{"formula": "tetragonal SrMgPt2Sn(100)", "sg": "No. 119", "case": "6.5 Å slab", "xc": "r2SCAN", "near-Fermi-level density of states (DOS, window half-width ≈ 0.2 eV) [states/eV per atom]": 0.491}
{"formula": "MnTiF6", "sg": "R-3", "case": "neutral Ti vacancy, 32-atom cell", "xc": "PBEsol", "net spin magnetisation per cell [Bohr magnetons]": 16, "maximum spin magnetic moment on a single atom [Bohr magnetons]": 4.008}
{"formula": "rhombohedral Y8As3Te4Se", "sg": "No. 166", "case": "neutral Se self-interstitial (Se_i), 32-atom supercell", "xc": "HSE06", "near-Fermi-level density of states (DOS, window half-width ≈ 0.4 eV) [states/eV per atom]": 0.304}
{"formula": "monoclinic Ag8Ga2Sb", "sg": "No. 12", "xc": "PBEsol+D3(BJ)", "remark": "doubtful: the k-mesh, or the interpolation on it, may be too coarse", "near-Fermi-level density of states (DOS, window half-width ≈ 0.4 eV) [states/eV per atom]": 0.302}
{"formula": "trigonal Mg3Cd2ZnSe6", "sg": "No. 156", "xc": "HSE06", "calculated largest eigenvalue gap in the neighborhood of the Fermi level [eV]": 2.161, "calculated HOMO-LUMO energy gap ΔE_HL [eV]": 2.161}
{"formula": "triclinic Fe5Ni", "sg": "No. 2", "xc": "PBEsol", "remark": "doubtful: it relaxed to a cell whose proportions differ from the given one's by over 8%", "atomic volume [A^3/atom]": 11.1}
{"formula": "TiNb2Ru3", "sg": "P4/mmm", "xc": "r2SCAN", "near-Fermi-level density of states (DOS, window half-width ≈ 0.2 eV) [states/eV per atom]": 0.948}
{"formula": "Au8AgZn6", "case": "film, in (0001) orientation,, around 11 Å in thickness, indices relative to the ordered structure's axes, outermost Au exchanged for Cu", "xc": "HSE06", "remark": "doubtful: the k-mesh, or the interpolation on it, may be too coarse", "workfunction [eV]": 4.45}
{"formula": "Mg5Zn3", "sg": "P63/mcm", "case": "Au substituting for Mg (8-fold site), 1 in 20", "xc": "PET-OMat-S (machine-learned potential)", "energy of substitution [eV]": -0.80}
{"formula": "tetragonal ZrTi2N3", "sg": "No. 139", "case": "neutral vacant Ti site (Vac_Ti), 30-atom supercell", "xc": "r2SCAN", "near-Fermi-level density of states (DOS, window half-width ≈ 0.4 eV) [states/eV per atom]": 0.273}
{"formula": "hexagonal CrIr5", "sg": "No. 189", "xc": "SevenNet-l3i5 (machine-learned potential)", "atomic volume [A^3/atom]": 14.1}
{"formula": "cubic Pd7Cu", "sg": "No. 225", "case": "neutral vacant Pd site (Vac_Pd) (next to 2 Cu and 10 Pd), 32-atom host supercell, Pd-rich regime", "xc": "PBEsol", "remark": "doubtful", "energy of formation [eV]": 1.43}
{"formula": "hexagonal MgHf2C", "sg": "No. 194", "case": "neutral vacant Hf site (Vac_Hf), vs. pure elements, 32 atoms/cell", "xc": "optB88-vdW", "remark": "doubtful: it includes the strain energy of another functional's geometry", "energy of formation [eV]": 4.11}
{"formula": "MgZn4S4Se", "sg": "Imm2", "case": "Li substituting for Mg, 1 in 5", "xc": "SevenNet-l3i5 (machine-learned potential)", "energy of substitution [eV]": 0.90}
{"formula": "cubic YScPt2", "sg": "No. 225", "case": "Mn-for-Sc substitution (Mn_Sc), site fraction 1/8", "xc": "HSE06", "remark": "doubtful: it includes the strain energy of another functional's geometry", "energy of substitution [eV]": 1.01}
{"formula": "hexagonal CaNi2Zn3", "sg": "No. 191", "case": "Sn-for-Zn substitution (Sn_Zn) (site 1 of 2), 5.56% Sn-doped", "xc": "PBEsol", "near-Fermi-level density of states (DOS, window half-width ≈ 0.4 eV) [states/eV per atom]": 0.479}